First-principles data

Q: What does PBEsol on rescaled r2SCAN geometries give for an additional H atom in a-Ru₇₂B₂₈ (in one cell, at the highest saddle of the easiest endless path, with nearby atoms Ru 1.69, Ru 1.70, Ru 1.78 Å away, without zero-point energy) (remark: the same calculation in r2SCAN missed its lab check on diffusion barriers; for H in metallic glasses such barriers are mostly above the measured ones; a learned potential made the glass)?
A: The permeability activation energy E_Φ per atom referenced to H₂(g) is 0.60 eV and the diffusion energy barrier is 0.90 eV.